Calculated properties

r2SCANh run on GdSiO (space group C2/m), -1% uniaxial strain along [11-20] finished: net magnetization = 0.00 μB per atom
DFT-PBEsol run on VFeO₃ (space group R3, #146) finished: net magnetization = 0.21 μB per atom [experimental value: VFeO3 (phase not stated): saturation moment per atom = 0.03 μB (4.2 K, at 11 kG, weak net moment, vibrating coil magnetometer)]
OFR2 run on MnCuPtAu (space group Pmmm), on the lattice of MnIrPtAu finished: net magnetization = 0.00 μB per atom
DFT-PBEsol run on VGaO₃ (space group R-3, #148), on the lattice of VAlO3 finished: net magnetization = 0.40 μB per atom
DFT-PBEsol run on Heusler MnPd₂In, -1.5% biaxial strain in the (001) plane finished: net magnetization = 1.04 μB per atom
optB88-vdW run on CrMn₂Ni (space group P4/mmm, #123), +1.5% uniaxial strain along [100] (remark: doubtful) finished: net magnetization = 1.18 μB per atom
AM05+SOC run on PdNi₂Zn (space group P4/mmm, #123) finished: net magnetization = 0.29 μB per atom
LAK run on Li₃CoO₄ (space group Cmmm, #65) (remark: not the ground state) finished: net magnetization = 0.25 μB per atom
DFT-HSE06 run on BaSrRuCdO6 (space group Cm) finished: net magnetization = 0.20 μB per atom
DFT-PBEsol run on Ni₅PtCo₂ (space group I4/mmm, #139) finished: net magnetization = 0.89 μB per atom
DFT-r2SCAN run on CaFeOS (space group P21), +2.4% biaxial strain in the (100) plane, other dimensions held finished: net magnetization = 0.00 μB per atom
DFT-r2SCAN run on Hf₂Mn₃Ir (space group R-3m, #166), -1% biaxial strain in the (11-20) plane (remark: not the ground state) finished: net magnetization = 1.27 μB per atom
PBEsol+SOC run on NdNi₄In (space group F-43m, #216) finished: net magnetization = 0.46 μB per atom
HSE12s run on Ti₂FeIr₂PdAl₂ (space group P-4m2, #115), +2% biaxial strain in the (001) plane finished: net magnetization = 0.23 μB per atom
LDA (VWN) run on Hf4Fe (space group I4/m), at 6 GPa finished: net magnetization = 0.00 μB per atom
optB88-vdW run on Mn₃AuN (space group P-4m2, #115) finished: net magnetization = 0.00 μB per atom
DFT (LDA) run on TiAgCuSn (space group F-43m, #216), on the lattice of TiRhCuSn (remark: doubtful) finished: net magnetization = 0.00 μB per atom
HSEsol run on Pd₃FeZn₂ (space group P4/mmm, #123) finished: net magnetization = 0.60 μB per atom
r2SCAN+rVV10 run on Co₄S₃OCl₄ (space group P3m1, #156), on the lattice of Ir4S3OCl4 finished: net magnetization = 0.50 μB per atom
optB88-vdW+U run on Gd₂Mn₂Si₅Ge (space group Amm2, #38) finished: net magnetization = 1.41 μB per atom
HISS run on Y₆Co₄NiPd (space group I4/mmm, #139) finished: net magnetization = 0.21 μB per atom
LAK run on CdCoNiPb (space group F-43m, #216), on the lattice of CdRhNiPb finished: net magnetization = 0.45 μB per atom
PBEsol+SOC run on Mn₆InGaC₂ (space group Fm-3m, #225) finished: net magnetization = 1.56 μB per atom
SOGGA run on GdVO₄ (space group I4₁/amd, #141) finished: net magnetization = 1.17 μB per atom